Simulation summary

1. (001)-oriented SrZnNi(PO₄)₂ surface (P-1), top layer Sr, then O: r2SCAN+U surface energy σ 0.80 J/m^2
2. MgSe₀.₈₈₉S₀.₁₁₁ (F-43m), random solid solution: r2SCAN+rVV10 volume 25.6 A^3/atom
3. BaCu₆Ge₂S₈ (Pbcm), La substituting for Ba: HSE06 hybrid DFT charge-state transition level (+1/−1) referenced to the VBM 1.72 eV, charge-state transition level (+1/−1) under the CBM 0.37 eV
4. (0001)-oriented hexagonal elpasolite Cs₂NaAlF₆ surface, top layer a half-occupied layer of Na, then CsF₃, from the bulk band edges: HSE06 hybrid DFT conduction band minimum below the vacuum level -2.47 eV
5. ordered Mg₀.₁₂₅Zn₀.₈₇₅Se (F-43m), H in an interstitial position: r2SCAN with HSE06 band edges charge-state transition level (+1/−1) referenced to the VBM 1.61 eV, charge-state transition level (+1/−1) under the CBM 0.88 eV
6. orthorhombic perovskite LaTmO₃, Mg substituting for Tm: HSE06 hybrid DFT (remark: 4f levels left out) charge-state transition level (+1/−1) referenced to the VBM 0.90 eV, charge-state transition level (+1/−1) under the CBM 5.55 eV
7. (010)-oriented Sr₅Mo₂N₇ surface (P-1), top layer Sr, then N and N, from the bulk band edges: HSE06 hybrid DFT conduction band minimum below the vacuum level 0.08 eV
8. Ti3SiN (Cmcm), neutral Ti vacancy, site 4c at 0 0.05 0.25, Ti-rich: r2SCAN meta-GGA formation energy before relaxation 4.07 eV, Δμ_tot 0.0 Bohr magnetons
9. Ba3Ca2Si2N6 (C2/c), (001) surface, ending in Ba over N, from the bulk band edges: r2SCAN meta-GGA conduction band minimum below the vacuum level -0.04 eV
10. LiZn(CO₃)(OH) (Pmn2₁), N substituting for O, site at 0 0.15 0.2, multiplicity 2, Wyckoff letter a: r2SCAN with HSE06 band edges (remark: further charges may be stable) zero-phonon energy for electron capture at a centre of charge 0 3.01 eV, E_rel (e⁻ capture at q = 0) 1.16 eV, average phonon energy for electron capture in charge state 0 107 meV, lower limit on the Huang–Rhys factor for electron capture by a center of charge 0 10.9, classical nonradiative multiphonon (NMP) barrier for electron capture in charge state 0 0.74 eV, PL peak position for radiative electron capture by the 0 charge state 1.85 eV
11. NdPS (Pnma), Br substituting for S, 4c lattice site at (0.48, 0.25, 0.69) in reduced coordinates: HSE06 hybrid DFT (remark: 4f levels left out) charge-state transition level (+1/0) referenced to the VBM 0.75 eV, charge-state transition level (+1/0) under the CBM 0.02 eV
12. 4H-SiC (P63mc), Be on Si's site next to O on C's site: HSE06 hybrid DFT (remark: shallow levels aren't counted) stable charge state for all Fermi levels in the gap 0 e
13. (100)-oriented ordered TiGe₀.₂₅Si₀.₇₅ surface (P2₁/m), top layer 2 Ti, then GeSi: r2SCAN meta-GGA surface energy σ 1.80 J/m^2
14. SrIr2P2 (P3221), (10-10) surface, ending in P over Sr, from the bulk band edges: HSE06 hybrid DFT conduction band minimum below the vacuum level 2.78 eV
15. AgCu2TaSe4 (P-42m), Cu vacancy, in the growth that favours it most: r2SCAN+rVV10 with HSE06 band edges E_f(q = 0, EF = E_VBM) 1.03 eV, E_f(q = -1, EF = E_VBM) 1.23 eV
16. Ca3Cr3(PO4)4 (P-1), (010) surface, ending in Cr2O over 2 O, from the bulk band edges: r2SCAN+U E_vac − E_VBM 5.39 eV
17. Cr₃PdN (P-4m2), neutral Cr-site vacancy, 2g (0, 0.5, 0.47), chromium-rich growth: r2SCAN meta-GGA formation energy before relaxation 2.04 eV, Δμ_tot 2.6 Bohr magnetons
18. diamond cubic Si (Fd-3m), complex formed by a substitutional Pd dopant and H in an interstitial position: HSE06 hybrid DFT magnetic moment (q = +1) 0 Bohr magnetons, magnetic moment (q = 0) 1 Bohr magnetons
19. AgP₁₅ (P-1), P-site vacancy, 2i position, fractional coordinates 0.37, 0.55, 0.63: DD-RSH-CAM (remark: further charges may be stable) charge-state transition level (+1/−1) referenced to the VBM 1.13 eV, charge-state transition level (+1/−1) under the CBM 0.54 eV
20. Bi₂GeO₅ (Cmc2₁): r2SCAN with HSE06 band edges n-type doping limit below the CBM 0.67 eV
21. Gd3CuO6 (P-1), (1-10) surface, ending in O over O and O: r2SCAN meta-GGA surface energy σ 0.91 J/m^2
22. L12 NiPt₃, dilute Si dopant: r2SCAN meta-GGA (remark: it replaces Pt) enthalpy of solution at saturation 0.91 eV, volume change -3.3 Å³ per solute atom
23. (0001)-oriented rhombohedral YOF surface, top layer F, then Y, from the bulk band edges: HSE06 hybrid DFT conduction band minimum below the vacuum level 0.89 eV
24. CaHfTi2O7 (P-1), Nb on Hf's site, site 2i at 0.5 0.76 0.97: r2SCAN with HSE06 band edges charge-state transition level (+1/0) referenced to the VBM 3.92 eV, charge-state transition level (+1/0) under the CBM 0.71 eV